compound & space group & system & functional & remark & result & measured \\
\hline
OH-terminated amorphous SiO2 (4.1 OH nm⁻²) & - & reaction [C2H3O2]* + Hf(NO3)4 → NO3* + [C2H3O2]Hf(NO3)3 at a full inhibitor layer of acetic acid (bound by AcOH + OH* → C2H3O2* + H2O; 3.4 per nm²), cell footprint 1.45 nm², gas pressure set to 10 Pa & transition-state theory on r2SCAN+rVV10 & not checked against measurements; an unconfirmed saddle; one patch of a glass that a learned potential made; the slab has a lower form; with estimated vibrations & log10 of the prefactor of the reaction from the adsorbed state in s⁻¹ (250 °C) 13.1; log10 of the rate constant of the reaction from the adsorbed state in s⁻¹ (250 °C) -5.1 & - \\
iPrOH adsorbed on Si(100)-(2×1), with one OH and one H on each dimer, and every OH on the same side of the row & - & molecular adsorption, coverage 0.85 nm⁻² & r2SCAN+rVV10 & - & net Bader charge on the adsorbate 0.02 e; vacuum level shift on adsorption 0.05 eV & - \\
Al3Zr (101) & I4/mmm & outer planes as cut: Al/Al/Al/Al at depths of 0.0/0.5/1.0/1.5 Å, number 1 by rising energy of 2 such terminations, which differ deeper down, axes: 4.0 × 4.0 × 17.3 Å & RPBE//rev-vdW-DF2 & not checked against measurements & work function 4.5 eV & Al3Zr (phase not stated): work function = 3.31 eV (1400 K, approximate) \\
individual Ir adatom on Co(0001) at +3% (tensile) in-plane biaxial strain & - & - & r2SCAN+rVV10 & not checked against measurements & hopping diffusion barrier in the easiest direction 0.071 eV & - \\
gas-phase reaction BH2N(C(CH3)(NCH3))(CH3) → BHN(C(CH3)(NCH3))(CH3) + H & - & - & rev-vdW-DF2//PBE0-D3(BJ) & not checked against measurements & reaction enthalpy at 298 K 356.0 kJ/mol & - \\
the reaction cyclo[C(CH)CHCHCHCH]* → cyclo[C(C)CHCHCHCH]* + H* on Rh(111) & - & - & harmonic transition-state theory on r2SCAN+rVV10//rev-vdW-DF2 & the same calculation in rev-vdW-DF2 missed its lab check on barriers; the slab's lower magnetic state isn't used & log10 of the forward rate constant in s⁻¹ (200 °C) 8.8; log10 of the forward rate constant in s⁻¹ (300 °C) 9.6; log10 of the forward rate constant in s⁻¹ (400 °C) 10.1; log10 of the backward rate constant in s⁻¹ (300 °C, per site at unit coverages) 7.6 & - \\
amorphous-phase InGaZnO4 & - & O atom (bonded to 1 In, 1 Ga and 2 Zn; 3.99 Å from the defect) at interstitial H (charge -1; as a hydroxyl; nearest metals Ga at 2.5 Å, Ga at 2.5 Å, Ga at 2.8 Å, Ga at 2.9 Å and In at 3.0 Å) & r2SCAN meta-GGA & not checked against measurements; a learned potential made the glass; metals trap two of the electrons, and in HSE06 such forms are almost never as stable as charge +1; includes a lasting rearrangement of the glass; without the cell's charged background, about 0.2 eV higher per unit of positive charge; with the core hole its sign may differ & initial-state O 1s binding-energy shift (relative to its element's mean in the defect-free film) 0.59 eV; initial-state O 1s binding-energy shift (relative to the same atom without the defect) 0.05 eV & - \\
gas-phase dissociation Ir(EtCp)(CO) → Ir(EtCp) + CO & - & - & r2SCAN-D4//ωB97X-D3(BJ) & not checked against measurements; a ground state's spin is unsure & bond dissociation energy at 0 K 3.31 eV & - \\
bare Ru(0001) & - & HfCl4 adsorbed on a full inhibitor layer of 2,2,6,6-tetramethyl-3,5-heptanedione (enol) (bound by Hthd → C11H19O2* + ½ H2; 1.9 per nm²), less one molecule per cell,, 1.57 nm² cell & r2SCAN+rVV10 & not checked against measurements & molecular adsorption energy (negative if bound) -3.04 eV & - \\
isolated system of one neutral argon atom and one neutral tin atom & - & ΔE = E_pair − ΣE_atom, lowest electronic state identified & scalar-relativistic ωB97M-V & not checked against measurements & interaction energy (0.25 Å apart) 9395.9 eV; interaction energy (0.3 Å apart) 6274.8 eV; interaction energy (0.35 Å apart) 4250.2 eV; interaction energy (0.4 Å apart) 2985.4 eV; interaction energy (0.45 Å apart) 2169.2 eV; interaction energy (0.5 Å apart) 1621.3 eV & - \\
ZrO2 in the tetragonal P42/nmc structure with Mn replacing 3.12% of the cations, charge-balanced by vacancies on 1.56% of the O sites & - & fully relaxed, single Zr31MnO63 SQS & r2SCAN+rVV10 & - & effective coordination number of Mn 5.2; mean bond length of Mn 2.157 Å; effective coordination number of Zr 6.7; mean bond length of Zr 2.155 Å; effective coordination number of O 3.4; mean bond length of O 2.155 Å & - \\
4H-SiC(0001), with one OH on each top Si atom & - & O atom (bonded to O and Si of the surface) of reacted atomic O (turned into HO2 (with OH from the slab, on Si)), coverage 1.02 per nm² & r2SCAN on r2SCAN+rVV10 geometries & an idealized termination; other products may be lower; less sure, as electrons probably drifted into a level that the hole pulls down & Bader charge of O (with the core hole, counting its charge) -0.46 e; adsorbate's gain of Bader electrons with the core hole (which overstates the charge transfer) 0.63 & - \\
Y-substituted polar orthorhombic ZrO2 with Y on 12.5% of cation sites and 3.12% of the O sites vacant to compensate it & - & zero external stress, one Zr28Y4O62 SQS supercell, one domain, index 1 for the long axis and 3 for the polar axis, pointing along P relative to fluorite & r2SCAN+rVV10 & not checked against measurements; a more distorted form of the stress-free polar phase is lower & piezoelectric constant d33 -2.0 pm/V; piezoelectric constant d31 1.5 pm/V; piezoelectric constant d32 -3.3 pm/V; piezoelectric constant d15 0.5 pm/V; piezoelectric constant d24 11.1 pm/V; piezoelectric constant d33,f of a clamped film (along c) -2.70 pm/V & - \\
nitrided SiO2 on the polar faces of 4H-SiC & - & O atom (bonded to 1 C at 1.44 Å and 1 Si at 1.63 Å with an angle of 133°; 0.7 Å into the amorphous SiO2 from the interface at the C face (000-1) of 4H-SiC) in a stack & r2SCAN ΔSCF on HSE06 geometries & atoms' shifts narrowly missed their lab check; one small model of the interface & core-level O 1s binding-energy shift (relative to the mean line inside the amorphous SiO2) -0.33 eV & - \\
Mo & Im-3m & brittle cleavage on a (110) plane containing an interstitial hydrogen layer, 1 H per 4 primitive in-plane unit cells (planar density 3.56 × 10¹⁴ cm⁻²), electrically neutral cell, fracture plane between layers initially 2.23 Å apart & r2SCAN+rVV10 on r2SCAN geometries & not checked against measurements & change in the rigid work of separation per H atom (from the pure crystal's) -1.11 eV; peak traction (in rigid separation, estimated at r2SCAN's peak opening) 38.1 GPa; relative change in the peak traction (from the pure crystal's, estimated at r2SCAN's peak opening) -8.1 % & - \\
pristine TiN(100) & - & reaction RuCp2 → C10H9Ru* + H* (by C-H scission, with the H going to the surface's N; RuCp2 = bis(cyclopentadienyl)ruthenium) at a full inhibitor layer of butanethiol (bound by BuSH → C4H9S* + ½ H2; 5.6 per nm²), less one molecule per cell,, supercell area of 1.78 nm² & r2SCAN+rVV10 & an unconfirmed saddle; other bonds change too; the reference layer relaxed to a lower form & Bader charge of the reacting Ti atom at the transition state 1.91 e; Bader charge of the reacting N atom at the transition state -1.73 e; Bader charge of the reacting C atom at the transition state -0.48 e; Bader charge of the reacting H atom at the transition state 0.36 e & - \\